{"formula": "α-cristobalite SiO2(101) with 4.9 single silanols per nm²", "case": "reaction O-SiH3* + iPrOH → O-SiH2(OiPr)* + H2 (co-reactant's ligand exchange; following O-H* + SiH3(NiPr2) → O-SiH3* + HNiPr2; the grafted Si is bonded to one O of the surface), 1.63 nm² cell", "xc": "rev-vdW-DF2//r2SCAN+rVV10", "remark": "r2SCAN+rVV10 missed its lab check on barriers; a higher saddle may lie on the way", "intrinsic activation energy (adsorbed state to transition state) [eV]": 1.33, "relative energy of the TS (separated reactants = 0) [eV]": 0.47, "reverse activation energy relative to the adsorbed products [eV]": 1.92}